When tetragonal PdNiBaP₄ (I4̄m2, tetragonal) is calculated with MS0 (remark: doubtful: it includes the strain energy of another functional's geometry), the formation enthalpy is -0.63 eV per atom.
When orthorhombic Ga₆AsSb₅ (Pmm2, orthorhombic) is calculated with PET-OMat-S (machine-learned potential), the formation enthalpy is -0.16 eV per atom.
We ran DFT (PBEsol) on KLiMoO4 (I-4) and found that its formation enthalpy is -2.14 eV per atom.
When monoclinic NbLaCa₂O₆ (C2/m, monoclinic) is calculated with DFT (PBEsol), the formation enthalpy is -3.12 eV per atom.
We ran SevenNet-l3i5 (machine-learned potential) on rhombohedral Na₃AsSe₃ (R3c, rhombohedral) and found that its formation enthalpy is -0.81 eV per atom.
We ran PET-OMat-S (machine-learned potential) on tetragonal AlIn₂Se₄ (I4̄, tetragonal) and found that its formation enthalpy is -0.59 eV per atom.
We ran LAK on cubic PbPtBa (P2₁3, cubic) (remark: doubtful: it includes the strain energy of another functional's geometry) and found that its formation enthalpy is -0.74 eV per atom.
Measurements on WC (P-6m2) find a formation enthalpy of -38.07 kJ/mol (298 K). When tetragonal WC (P4/nmm, tetragonal) is calculated with DFT (PBEsol), the formation enthalpy is 0.19 eV per atom.
When rhombohedral IrLiSi₂O₆ (R3, rhombohedral) is calculated with DFT (PBEsol), the formation enthalpy is -1.94 eV per atom.
We ran DFT (PBEsol) on tetragonal Al₃AgPr (I4mm, tetragonal) and found that its formation enthalpy is -0.37 eV per atom.
We ran DFT (LDA) on Ca2MgAg4Al3 (P-4m2) (remark: doubtful: it includes the strain energy of another functional's geometry) and found that its formation enthalpy is -0.28 eV per atom.
We ran DFT (LDA) on tetragonal Cu₄Ni₃Mo (P4̄m2, tetragonal) and found that its formation enthalpy is 0.13 eV per atom.
We ran DFT (PBEsol) on tetragonal InPdMg₅ (P4/mmm, tetragonal) and found that its formation enthalpy is -0.28 eV per atom.
When orthorhombic VHfN₂ (Pmmn, orthorhombic) is calculated with DFT (PBEsol) (remark: not the ground state; doubtful), the formation enthalpy is -1.54 eV per atom.
When rhombohedral NaBrF₆ (R3̄m, rhombohedral) is calculated with hybrid DFT (HSE06), the formation enthalpy is -1.29 eV per atom.
We ran DFT (LDA) on Cd3HfRh8 (P3m1) (remark: doubtful: it includes the strain energy of another functional's geometry) and found that its formation enthalpy is -0.16 eV per atom.